Q: What does transition-state theory on ωB97M-V//r2SCAN+rVV10 give for the reaction O-[C3H9Si]* + Hf(OtBu)4 → O-Hf(OtBu)3* + [C3H9Si]OtBu (Hf(OtBu)4 = tetrakis(tert-butoxo)hafnium) at a full inhibitor layer of (dimethylamino)trimethylsilane (bound by SiMe3(NMe2) + H* → SiC3H9* + C2H7N; 2.5 per nm²) on amorphous HfO2 with 6.7 OH/nm² (1.19 nm² surface unit cell, gas-phase pressure of 10 Pa) (remark: not checked against measurements; crowded by its periodic images; one patch of a glass that a learned potential made; with estimated vibrations)?
A: The log10 of the forward rate constant from the adsorbed state (s⁻¹) at 250 °C is -6.8.

Q: What does transition-state theory on ωB97M-V//r2SCAN+rVV10 give for the reaction HfCl4 → HfCl3* + Cl* on dried a-SiO2 with strained, exposed Si sites and 1.4 free OH/nm² (1.45 nm² surface unit cell, gas-phase pressure of 10 Pa) (remark: r2SCAN+rVV10 missed its lab check on sticking probabilities; one patch of a glass that a learned potential made; other bonds change too; the slab has a lower form; with estimated vibrations)?
A: The log10 of the forward rate constant from the adsorbed state (s⁻¹) at 250 °C is 3.4.